DFT results

TiO₂ in I4/mmm, no. 139 | r2SCAN | energy of formation -3.19 eV/atom; vs measured: TiO2 (tetragonal): formation enthalpy -945.4 kJ/mol (298 K)
Mo2Co3Pt in P-6m2 | AM05 (remark: doubtful: it includes the strain energy of another functional's geometry) | energy of formation 0.14 eV/atom
Sr₂PtAl in Amm2, no. 38 | AM05 (remark: doubtful: it includes the strain energy of another functional's geometry) | energy of formation -0.50 eV/atom
In₂Ga₅P₃Sb₄ in R3m, no. 160 | r2SCAN | energy of formation -0.28 eV/atom
WV3C4 in Pmm2 | MACE-MPA-0 (machine-learned potential) | energy of formation -0.22 eV/atom
Ru₃Sb₂ in P-3m1, no. 164 | rSCAN (remark: doubtful: it includes the strain energy of another functional's geometry) | energy of formation 0.12 eV/atom
AgH3NBr in P21/m | PET-MAD-S 1.6 (machine-learned potential) | energy of formation -0.43 eV/atom
ordered Rb₀.₅Na₀.₅CdP in P4mm, no. 99 | r2SCAN | energy of formation -0.41 eV/atom
ordered SnPtS₂Te₀.₅Se₁.₅ in Cm, no. 8 | SCAN+rVV10 (remark: doubtful: it includes the strain energy of another functional's geometry) | energy of formation -0.49 eV/atom
ordered In₀.₆Al₀.₄P₀.₄As₀.₆ in R3m, no. 160 | MACE-MPA-0 (machine-learned potential) | energy of formation -0.32 eV/atom
AlP in P-6m2 | r2SCAN+D3(BJ) | energy of formation -0.15 eV/atom; vs measured: AlP (zinc blende, F-43m): formation enthalpy -167 kJ/mol, or -0.865 eV/atom (298 K)
PtAlF₆ in C2/m, no. 12 | vdW-DF-cx | energy of formation -2.36 eV/atom
Rh₂CuNi₃ in Cmmm, no. 65 | r2SCAN | energy of formation 0.11 eV/atom
BaCu₂Al₃ in P6/mmm, no. 191 | HSE06 (remark: doubtful: it includes the strain energy of another functional's geometry) | energy of formation -0.24 eV/atom
Mo₂NiRh in Pmm2, no. 25 | PET-OMat-S (machine-learned potential) | energy of formation -0.10 eV/atom
Mg₂RuPtCu₄ in I4/mmm, no. 139 | PBEsol | energy of formation -0.09 eV/atom
In₂NP in R3m, no. 160 | r2SCAN | energy of formation -0.05 eV/atom
Ge₂N₂O in Cmc2₁, no. 36 | PBEsol (remark: doubtful: two programs disagree under PBEsol) | energy of formation -0.62 eV/atom
Sc2RuIr in P4/mmm | LDA | energy of formation -0.81 eV/atom
Ti₃ZnB₄ in Pmmm, no. 47 | r2SCAN-L (remark: doubtful: it includes the strain energy of another functional's geometry) | energy of formation -0.83 eV/atom
Ti₃Au in P4/mmm, no. 123 | WC (remark: doubtful: it includes the strain energy of another functional's geometry) | energy of formation -0.25 eV/atom
BaTa₂S₆ in P-31m, no. 162 | r2SCAN | energy of formation -1.43 eV/atom
Rb₂NiBr₅ in I4mm, no. 107 | LDA (remark: doubtful: it includes the strain energy of another functional's geometry) | energy of formation -1.31 eV/atom
Zr₂TiPd₂In₃ in Amm2, no. 38 | HSE06 (remark: doubtful: the cell isn't fully relaxed) | energy of formation -0.57 eV/atom